Simulation summary

Q: What does rev-vdW-DF2//r2SCAN+rVV10 give for the ligand transfer F* + B(NMe2)3 → NMe2* + BF(NMe2)2, which hands NMe2 to a top Ga atom (originally bonded to 3 F and 2 O) on (010) surface of fluorinated β-Ga2O3, 11.6 F atoms/nm² (1.37 nm² cell) (remark: r2SCAN+rVV10 missed its lab check on barriers; a lower path may exist; a more strongly bound state lies off this path; the surface is metastable, as it has a lower form)?
A: The maximum energy climb along the path through desorption, from any state to a later one is 0.86 eV.

Q: What does ωB97M-V//r2SCAN+rVV10 give for the etch step (*NH)3SiF + HF(g) + HF(g) → (*NH)2SiF2 + *NH2 + HF(g) (HF breaking the Si-N back bond, with a second HF as the proton's relay; NH in place of three of the site's O neighbours) on hydroxylated low-cristobalite SiO2(101) with 4.9 non-geminal silanols per nm² (1.63 nm² cell) (remark: r2SCAN+rVV10 missed its lab check on barriers; a better way to the gas may need less; a higher saddle may lie on the way; the saddle covers only a later part of the step)?
A: The maximum energy climb along the path through desorption, from any state to a later one is 0.48 eV.

Q: What does rev-vdW-DF2//r2SCAN+rVV10 give for the reaction SiH2Cl* + H* → SiH2* + HCl(g) (elimination from an adsorbed fragment; the group's Cl leaves with the other site's H) at neighbouring atoms of two dimers in one row (Ge-SiH2Cl and Ge-H) on otherwise H-terminated Ge(001)-(2×1) (2.56 nm² cell) (remark: not checked against measurements; the path ends above the lowest product, and the step's own rise may be far lower; the path's product lies well above the lowest)?
A: The overall barrier height, largest energy difference between any state and a later, higher one, counting desorption is 2.57 eV.

Task: estimate the HSE06-D3(BJ)//r2SCAN+rVV10 result for the reaction O-H* + SnMe(NMe2)3 → O-SnMe(NMe2)2* + HNMe2 (first ligand exchange) on hydroxylated α-Al2O3(0001) (15.3 bridging OH nm⁻²) (1.37 nm² cell) (remark: r2SCAN+rVV10 missed its lab check on barriers; includes a rearrangement after desorption).
Answer: largest energy rise from any state to any later state along the reaction coordinate, including product desorption 0.78 eV

Q: What does HSE06-D3(BJ)//r2SCAN+rVV10 give for the etch step (*Ge)2(*SiH)Ge• + CF3I(g) → (*Ge)2(*SiH)GeI + CF3(g) (the dangling bond taking I from CF3I) on Si0.5Ge0.5(100)-(2×1), with one H on each dimer atom (1.22 nm² cell) (remark: this method missed its lab check on barriers; no saddle was found; one random arrangement of the alloy; semilocal DFT tends to lower or remove radicals' barriers; the barrier from the intact adsorbed state is unknown)?
A: The overall activation barrier including desorption (largest uphill energy difference from any state to a later one) is 0.12 eV.

Q: What does ωB97M-V//r2SCAN+rVV10 give for the reaction O-H* + O-ZrCl3* → (O)2ZrCl2* + HCl (later ligand exchange; following O-H* + ZrCl4 → O-ZrCl3* + HCl; the grafted Zr is bonded to one O and two OH of the surface) on hydroxylated hexagonal La2O3(0001) (10.0 OH nm⁻²) (1.20 nm² cell) (remark: r2SCAN+rVV10 missed its lab check on barriers; a lower path may exist; may be largely strain; other bonds change too; the path ends above the lowest product, and the step's own rise may be far lower)?
A: The overall barrier height, largest energy difference between any state and a later, higher one, counting desorption is 2.46 eV.

Q: What does rev-vdW-DF2//r2SCAN+rVV10 give for the ligand transfer F* + SiCl4 → Cl* + SiFCl3, which hands Cl to the added Zr atom (originally bonded to 6 F; already with 2 Cl in place of as many F) on β-ZrF4(100) bearing one additional ZrF4 unit (1.54 nm² cell) (remark: r2SCAN+rVV10 missed its lab check on barriers; the product has a lower form)?
A: The maximum energy climb along the path through desorption, from any state to a later one is 0.82 eV.

Q: What does RPBE on rescaled rev-vdW-DF2 geometries give for inward F diffusion at Al-terminated θ-CuAl2(001) (the most weakly bound atom of an adsorbed layer of 9.6 F atoms/nm² (7 per cell), with the others left on the surface, from its most stable site on the surface to that up to 2.15 Å deep) (remark: not checked against measurements; the layer reconstructs the surface, and other reconstructions may be lower; a whole plane shifted sideways, so it may depend on the slab's size; the saddle leads to a state with a displaced host atom)?
A: The effective barrier for the overall process, ZPE not included is 1.52 eV.

Task: estimate the RPBE//r2SCAN+rVV10 result for the ligand transfer F* + SiBr(CH3)3 → Br* + SiF(CH3)3, which hands Br to a top Li atom (originally bonded to 5 F) on LiF(100) (1.18 nm² cell) (remark: r2SCAN+rVV10 missed its lab check on barriers; the product has a lower form).
Answer: maximum energy climb along the path through desorption, from any state to a later one 1.86 eV

Q: What does r2SCAN+rVV10 on rescaled rev-vdW-DF2 geometries give for outward migration of atomic fluorine at the aluminum-terminated (110) surface of Al3Ti (1.4 F atoms/nm², from its most stable site 2.15 to 5 Å deep to that up to 2.15 Å deep) (remark: not checked against measurements)?
A: The effective barrier for the overall process, ZPE not included is 0.05 eV.

Q: What does HSE06-D3(BJ)//r2SCAN+rVV10 give for the ligand transfer F* + SiCl2(CH3)2 → Cl* + SiFCl(CH3)2, which hands Cl to a top Sc atom (originally bonded to 5 F) on ScF3(100), fivefold site (1.62 nm² cell) (remark: r2SCAN+rVV10 missed its lab check on barriers; a more strongly bound state lies off this path)?
A: The maximum energy climb along the path through desorption, from any state to a later one is 0.77 eV.

Q: What does RPBE on rescaled rev-vdW-DF2 geometries give for O diffusing inward at the Si-terminated MnP-type RhSi(011) surface (axes b < a < c, the most weakly bound atom of an adsorbed layer of 5.1 O atoms/nm² (4 per cell), with the others left on the surface, from its most stable site on the surface to that up to 2.15 Å deep) (remark: not checked against measurements; metastable, as a structure with a displaced host atom lies lower; the saddle leads to a state with a displaced host atom)?
A: The effective barrier for the overall process, ZPE not included is 1.79 eV.

Task: estimate the RPBE on rescaled rev-vdW-DF2 geometries result for boron in-diffusion at the ferromagnetic nickel(111) surface (2.1 B atoms/nm², from its most stable site on the surface to that up to 2.15 Å deep) (remark: not checked against measurements).
Answer: effective barrier for the overall process, ZPE not included 0.82 eV

Task: estimate the RPBE//r2SCAN+rVV10 result for the ligand transfer F* + SiCl2(CH3)2 → Cl* + SiFCl(CH3)2, which hands Cl to a top Hf atom (originally bonded to 6 F) on HfF4(100) (1.52 nm² cell) (remark: r2SCAN+rVV10 missed its lab check on barriers; a more strongly bound state lies off this path).
Answer: maximum energy climb along the path through desorption, from any state to a later one 1.23 eV

Q: What does BEEF-vdW on rescaled rev-vdW-DF2 geometries give for outward migration of atomic oxygen at the scandium-terminated (010) surface of ScSi (axes c < a < b, the most weakly bound atom of an adsorbed layer of 10.3 O atoms/nm² (6 per cell), with the others left on the surface, from its most stable site 2.15 to 4.3 Å deep to that up to 2.15 Å deep) (remark: not checked against measurements; a whole plane shifted sideways, so it may depend on the slab's size; the saddle leads to a state with a displaced host atom)?
A: The effective barrier for the overall process, ZPE not included is 0.69 eV.

Task: estimate the RPBE//r2SCAN+rVV10 result for the ligand transfer F* + SiHCl(CH3)2 → Cl* + SiHF(CH3)2, which hands Cl to the added Zn atom (originally bonded to 5 F) on ZnF2(110) with one added ZnF2 unit (1.65 nm² cell) (remark: r2SCAN+rVV10 missed its lab check on barriers; a more strongly bound state lies off this path; the product has a lower form).
Answer: maximum energy climb along the path through desorption, from any state to a later one 0.89 eV

Task: estimate the rev-vdW-DF2 result for inward transport of oxygen atoms at the (110)-oriented tungsten surface (the most weakly bound atom of an adsorbed layer of 10.5 O atoms/nm² (6 per cell), with the others left on the surface, from its most stable site on the surface to that up to 2.15 Å deep) (remark: not checked against measurements; the saddle leads to a state with another adatom moved).
Answer: effective barrier for the overall process, ZPE not included 3.76 eV

Task: estimate the HSE06-D3(BJ)//r2SCAN+rVV10 result for the reaction O-H* + Hf(NEtMe)4 → O-Hf(NEtMe)3* + HNEtMe (first ligand exchange) on hydroxylated m-HfO2(-111) slab carrying 2.3 terminal OH, 2.3 bridging OH and 2.3 H2O per square nanometre (1.31 nm² cell) (remark: r2SCAN+rVV10 missed its lab check on barriers; other bonds change too; the path ends above the lowest product, and the step's own rise may be far lower).
Answer: largest energy rise from any state to any later state along the reaction coordinate, including product desorption 0.70 eV

Task: estimate the HSE06-D3(BJ)//r2SCAN+rVV10 result for the etch step (*N)2(*NH)Si(NH2) + HF(g) + HF(g) → (*N)(*NH)SiF(NH2) + *NH + HF(g) (HF breaking the Si-N back bond (to *N), with a second HF as the proton's relay) on β-Si3N4(0001) with 6.0 NH2 and 6.0 NH per nm² (1.50 nm² cell) (remark: r2SCAN+rVV10 missed its lab check on barriers; a better way to the gas may need less; a higher saddle may lie on the way; the saddle covers only a later part of the step).
Answer: maximum energy climb along the path through desorption, from any state to a later one 2.16 eV

Q: What does rev-vdW-DF2//r2SCAN+rVV10 give for the ligand transfer F* + SiCl4 → Cl* + SiFCl3, which hands Cl to a top Mg atom (originally bonded to 5 F) on MgF2(110) (1.58 nm² cell) (remark: r2SCAN+rVV10 missed its lab check on barriers; a more strongly bound state lies off this path)?
A: The maximum energy climb along the path through desorption, from any state to a later one is 0.68 eV.

Q: What does rev-vdW-DF2//r2SCAN+rVV10 give for the reaction SiH3* + H* → SiH4(g) (recombinative desorption) at two neighbouring top atoms (In-SiH3 and In-H) on (0001) surface of InN, hydrogen-terminated away from the reaction site (H on three top atoms in four, 1.30 nm² cell) (remark: r2SCAN+rVV10 missed its lab check on barriers)?
A: The overall barrier height, largest energy difference between any state and a later, higher one, counting desorption is 1.06 eV.

Task: estimate the BEEF-vdW on rescaled rev-vdW-DF2 geometries result for the inward Si diffusion step at the RuAl(110) surface terminated by Al and Ru (1.3 Si atoms/nm², from its most stable site on the surface to that 2.15 to 4.3 Å deep) (remark: not checked against measurements; the saddle leads to a state with a displaced host atom).
Answer: effective barrier for the overall process, ZPE not included 4.74 eV

Q: What does r2SCAN+rVV10 on rescaled rev-vdW-DF2 geometries give for F in-diffusion at the N-terminated ε-TaN(10-11) surface (1.2 F atoms/nm², from its most stable site on the surface to that up to 2.15 Å deep) (remark: not checked against measurements; the saddle leads to a state with a displaced host atom)?
A: The effective barrier for the overall process, ZPE not included is 4.94 eV.

Task: estimate the r2SCAN+rVV10 on rescaled rev-vdW-DF2 geometries result for O diffusion into the Al-terminated NiAl(100) surface (1.5 O atoms/nm², from its most stable site on the surface to that up to 2.15 Å deep) (remark: not checked against measurements; run without spin, though it may be magnetic).
Answer: effective barrier for the overall process, ZPE not included 3.55 eV

Task: estimate the ωB97M-V//r2SCAN+rVV10 result for the etch step *Ga + *OH + HCl(g) + H2O(g) → *Ga-Cl + H2O(g) + H2O(g) (HCl turning OH into H2O, with H2O as the proton's relay) on GaAs(110) terminated by one OH per top Ga and one H per top As (1.35 nm² cell) (remark: not checked against measurements; a better way to the gas may need less; a higher saddle may lie on the way; a lower path may exist; the saddle covers only a later part of the step; the saddle may be that of another motion; the surface is metastable, as it has a lower form).
Answer: maximum energy climb along the path through desorption, from any state to a later one 1.33 eV

Task: estimate the rev-vdW-DF2 result for P diffusion into the Si-terminated ZrSi2(021) surface (axes c < a < b, 1.6 P atoms/nm², from its most stable site on the surface to that up to 2.58 Å deep) (remark: not checked against measurements; the saddle leads to a state with a displaced host atom).
Answer: effective barrier for the overall process, ZPE not included 3.91 eV

Q: What does rev-vdW-DF2//r2SCAN+rVV10 give for the ligand transfer F* + SiHCl3 → Cl* + SiHFCl2, which hands Cl to a top La atom (originally bonded to 9 F) on LaF3(0001) (1.33 nm² cell) (remark: r2SCAN+rVV10 missed its lab check on barriers; a higher saddle may lie on the way; a more strongly bound state lies off this path; other bonds change too)?
A: The maximum energy climb along the path through desorption, from any state to a later one is 0.35 eV.

Task: estimate the RPBE on rescaled rev-vdW-DF2 geometries result for inward diffusive transport of nitrogen at the stepped (10-15)-oriented Ru surface (1.0 N atoms/nm², from its most stable site on the surface to that up to 2.15 Å deep) (remark: the same calculation in rev-vdW-DF2 missed its lab check).
Answer: effective barrier for the overall process, ZPE not included 1.70 eV

Task: estimate the HSE06-D3(BJ)//r2SCAN+rVV10 with a ωB97M-V cluster correction result for the reaction Si-H* + SiH2(NMe2)2 → Si-SiH2(NMe2)* + HNMe2 (ligand exchange on a hydrogen-ended surface) on Si(100)-(2×1):H (one H per dimer atom) (1.18 nm² cell) (remark: not checked against measurements; a higher saddle may lie on the way; includes a rearrangement after desorption).
Answer: largest energy rise from any state to any later state along the reaction coordinate, including product desorption 1.11 eV

Task: estimate the r2SCAN+rVV10 result for the reaction O-H* + AlEt3 → O-AlEt2* + C2H6 (first ligand exchange) on hydroxylated monoclinic ZrO2(001), with 7.5 bridging OH per nm² (1.07 nm² cell) (remark: this method missed its lab check on barriers; the path ends above the lowest product, and the step's own rise may be far lower).
Answer: overall barrier height, largest energy difference between any state and a later, higher one, counting desorption 0.34 eV

Q: What does BEEF-vdW on rescaled rev-vdW-DF2 geometries give for inward diffusion of B at the Mo/Si-terminated tetragonal MoSi2(110) surface (1.9 B atoms/nm², from its most stable site on the surface to that up to 2.15 Å deep) (remark: not checked against measurements; the highest saddle may be that of a move along the surface; the saddle leads to a state with a displaced host atom)?
A: The effective barrier for the overall process, ZPE not included is 0.26 eV.

Q: What does RPBE on rescaled rev-vdW-DF2 geometries give for N diffusion into the Si-terminated (112) surface of tetragonal WSi2 (the most weakly bound atom of an adsorbed layer of 9.7 N atoms/nm² (8 per cell), with the others left on the surface, from its most stable site on the surface to that up to 2.15 Å deep) (remark: not checked against measurements; the layer reconstructs the surface, and other reconstructions may be lower; metastable, as a structure with one of the layer's atoms under the surface lies lower; the highest saddle may be that of a move along the surface)?
A: The effective barrier for the overall process, ZPE not included is 1.40 eV.